DFT results

HSE06 hybrid DFT predicts that the (100) surface of Hg2ZnSTe2 (I-4m2) (8.7 Å film) has a CBM depth below vacuum of 4.18 eV.